Computed values

formula & space group & case & theory & remark & formation enthalpy [eV] \\
\hline
Zn$_3$Sn$_2$O$_7$ & Cmc2$_1$ & neutral missing Sn atom (VSn), 48 atoms per supercell, pure elements as reference & HSE06 & doubtful: it includes the strain energy of another functional's geometry & 11.5 \\
In$_2$Al$_6$P$_5$As$_3$ & P3m1 & neutral In antisite on the P site (InP) (site 5 of 5), 48 atoms per supercell, pure elements as reference & PET-OMat-S (machine-learned potential) & - & 3.6 \\
Nb2Mo3S7Se3 & - & neutral S vacancy (site 6 of 7) in a sheet, 30-atom cell, from the pure elements & r2SCAN & - & 3.1 \\
Pd15AgSn4 & P4/mmm & neutral Sn vacancy (site 1 of 2), 40-atom cell, from the pure elements & PET-OMat-S (machine-learned potential) & - & 3.3 \\
Au$_3$Ag$_7$Zn & P3 & neutral Au self-interstitial (Au$_{i}$), 33 atoms per supercell, pure elements as reference & r2SCAN & - & -0.6 \\
TlMo$_2$O$_2$Cl$_7$ & Pmmn & neutral missing Cl atom (VCl) (site 2 of 3), 24 atoms per supercell, pure elements as reference & rev-vdW-DF2 & - & 2.2 \\
Y$_3$PO$_3$ & P$\bar{1}$ & neutral O self-interstitial (O$_{i}$), 28 atoms per supercell, pure elements as reference & HSE06 & doubtful: it includes the strain energy of another functional's geometry & -2.8 \\
Na$_2$Nb$_2$Se$_3$S & P3m1 & neutral missing Na atom (VNa) (next to 3 S and 3 Se), 32 atoms per supercell, pure elements as reference & PBEsol & - & 1.2 \\
Zr$_4$IrGa & P4/mcc & neutral missing Zr atom (VZr), 24 atoms per supercell, pure elements as reference & rev-vdW-DF2 & doubtful: it includes the strain energy of another functional's geometry & 3.0 \\
IrInO$_4$ & P2$_1$/c & neutral In antisite on the Ir site (InIr), 24 atoms per supercell, pure elements as reference & r2SCAN+rVV10 & - & -0.5 \\
MgMnCo$_3$O$_8$ & C2 & neutral O self-interstitial (O$_{i}$), 26 atoms per supercell, pure elements as reference & N12 & doubtful: it includes the strain energy of another functional's geometry & 1.6 \\
MgTiPd$_{14}$ & P4/mmm & neutral O in an interstitial position (O$_{i}$), 32 atoms per supercell, pure elements as reference & SevenNet-l3i5 (machine-learned potential) & - & -1.2 \\
ordered Sr$_{0.5}$Ca$_{0.5}$Bi$_3$ & P4/mmm & neutral Bi antisite on the Ca site (BiCa), 32 atoms per supercell, pure elements as reference & HSE06 & doubtful: it includes the strain energy of another functional's geometry & 3.0 \\
Au$_3$Ag$_7$In$_2$ & P3m1 & neutral Au self-interstitial (Au$_{i}$), 48 atoms per supercell, pure elements as reference & PBEsol & doubtful: the cell, or its vacuum, may be too small for this result & 1.7 \\
LiMoS$_2$ & P$\bar{1}$ & neutral missing S atom (VS) (site 2 of 4), 32 atoms per supercell, pure elements as reference & MACE-MPA-0 (machine-learned potential) & - & 3.1 \\
β-Ag$_2$HgI$_4$ & - & neutral missing Hg atom (VHg), 35 atoms per supercell, pure elements as reference & TM & doubtful: it includes the strain energy of another functional's geometry & 1.9 \\
Pd6Ag2B & Fm-3m & neutral Ag vacancy, 36-atom cell, from the pure elements & r2SCAN & doubtful & 1.6 \\
SnPt$_3$S$_2$Se$_6$ & - & neutral missing Se atom (VSe) (site 6 of 6) in a sheet, 36 atoms per supercell, pure elements as reference & r2SCAN+D3(BJ) & - & 2.2 \\
ZrSn4S2Se8 & P3m1 & neutral Se vacancy (site 5 of 8), 45-atom cell, from the pure elements & r2SCAN & doubtful: it includes the strain energy of another functional's geometry & 1.4 \\
ZnSe & R3m & neutral missing Se atom (VSe) (site 2 of 4), 32-atom supercell, Se-rich conditions & HSE06 & doubtful: it includes the strain energy of another functional's geometry & 3.8 \\
Rh$_3$Ni$_3$Cu$_2$Al$_8$ & P4/mmm & neutral Cu antisite on the Rh site (CuRh) (site 1 of 3), 32 atoms per supercell, pure elements as reference & SevenNet-0 (machine-learned potential) & - & 1.7 \\
SrPb2SnTe4 & P4/mmm & neutral Sr vacancy, 32-atom cell, from the pure elements & PET-MAD-S 1.6 (machine-learned potential) & - & 4.5 \\
UCu$_2$As$_2$ & P$\bar{3}$m1 & neutral missing Cu atom (VCu), 30 atoms per supercell, pure elements as reference & r2SCAN & doubtful: it includes the strain energy of another functional's geometry & 0.9 \\
Ge$_8$SSe$_3$Te$_4$ & Pm & neutral Te antisite on the Se site (TeSe) (site 2 of 3), 32 atoms per supercell, pure elements as reference & LDA & doubtful: it includes the strain energy of another functional's geometry & 0.3 \\
Ti$_3$VSi$_2$Ge$_2$ & Pmmm & neutral missing Si atom (Va$_{Si}$), 32 atoms per supercell, pure elements as reference & PBEsol & - & 2.1 \\
Cd$_4$Hg$_2$Se$_5$Te & P3m1 & neutral H in an interstitial position (H$_{i}$), 48 atoms per supercell, pure elements as reference & HSE06 & doubtful: it includes the strain energy of another functional's geometry & 1.5 \\
H4FeO2Br2 & C2/m & neutral O vacancy, 36-atom cell, from the pure elements & r2SCAN & doubtful & 3.2 \\
ZrTi$_2$Fe$_3$ & P4/mmm & neutral missing Ti atom (VTi), 54 atoms per supercell, pure elements as reference & r2SCAN & doubtful & 4.3 \\
In$_3$Sn & P4/mmm & neutral missing In atom (VIn) (site 1 of 2), 32-atom supercell, In-rich conditions & r2SCAN & doubtful & 0.2 \\
Zr$_5$Sn$_3$N & P6$_3$/mcm & neutral Zr self-interstitial (Zr$_{i}$), 36 atoms per supercell, pure elements as reference & PET-OMat-S (machine-learned potential) & - & 4.6 \\
LaAg6Al2 & P4/mmm & neutral Ag vacancy (14-fold site), 36-atom cell, from the pure elements & OFR2 & doubtful: it includes the strain energy of another functional's geometry & 1.0 \\
In6GaTe4Se3 & Cm & neutral In vacancy (site 3 of 6), 42-atom cell, from the pure elements & PBEsol & - & 0.1 \\